DFT results

r2SCANh predicts that Ag5CuAs2S8 in C2, monoclinic has a computed smallest direct gap of 1.406 eV.